DFT results

[RPA@r2SCAN] Cu2Ge (copper germanide) [Fm-3m]: formation energy per atom = 0.17 eV atom⁻¹
[GGA-PBEsol] YZnAsO [P4/nmm]: formation energy per atom = -1.88 eV atom⁻¹
[r2SCAN+SOC] ordered NaInAs0.75P0.25 [P1] (remark: doubtful: it includes the strain energy of another functional's geometry): formation energy per atom = -0.49 eV atom⁻¹
[r2SCAN meta-GGA] intermetallic Au8Zn3 [C2/m]: formation energy per atom = -0.14 eV atom⁻¹
[GGA-PBEsol] Zr4Co2NiZn [R-3m]: formation energy per atom = -0.29 eV atom⁻¹
[optB88-vdW] Y2ZnMnO6 (yttrium zinc manganese oxide) [C2/m], spin-polarized, FM (remark: doubtful: it includes the strain energy of another functional's geometry): formation energy per atom = -3.04 eV atom⁻¹
[DFT-LDA] PdTe [P63mc]: formation energy per atom = -0.11 eV atom⁻¹; vs measured: PdTe (P63/mmc): formation enthalpy = -9 kcal/mol, or -0.195 eV/atom (298 K)
[MS-B86bl] intermetallic Au3Mg4 [I4/mmm] (remark: doubtful: it includes the strain energy of another functional's geometry): formation energy per atom = -0.49 eV atom⁻¹